Crystal; Case; Method; Remark; Gibbs energy rise at 25 °C (between the two points that set ωB97M-V's barrier) [kJ/mol]
wet-etch step in which H3PO4 in water breaks the Al-O bond of the Al2O3 cluster model AlF2(H2O)-OAl(OH)2(H2O); with 3 extra explicit water molecules and 1 M etchant, route where the new group first attaches to the metal; B3LYP-D4/C-PCM; "this method missed its lab check; the metal has fewer neighbors than in many solids, so may react far more easily than its film; the metal may hold too few waters; ωB97M-V's barriers on metals are below measured ones; forms with a further bridge, which can be much lower, were left out"; 35.3